According to r2SCAN+rVV10, Cs2Ni3S4 in P63/mmc (at 300 K) has a median vg (heat carriers, highest-κ direction) of 1.8 km/s and a median τph (heat carriers, highest-κ direction) of 11 ps.